Simulation summary

Calculations on Ba2PBr in R-3m with r2SCAN+rVV10 yield an average volume per atom of 36.8 Å³ per atom.
With DFT (r2SCAN), we obtain for BaCu2Sn2 in I4/mmm an average volume per atom of 23.9 Å³ per atom.